r2SCAN+U with independent particles and r2SCAN+U's gap, where absorption reaches 1 per μm gives Fe6O7 (space group P21/c) (gap: own, wavelength: 589, thickness: 30) (remark: 0.36 eV above the gap) an absorption onset (α = 1 μm⁻¹) of 1.40 eV.
r2SCAN with independent particles and HSE06's gap, where absorption reaches 1 per μm gives LaTcO5 (space group Cc) (remark: 0.31 eV above the gap) an absorption onset (α = 1 μm⁻¹) of 2.82 eV.
r2SCAN+U with independent particles and r2SCAN+U's gap, where absorption reaches 1 per μm gives NaLa2FeO6 (space group P21/c) (remark: by direct transitions alone, 0.17 eV above the indirect gap) an absorption onset (α = 1 μm⁻¹) of 1.78 eV.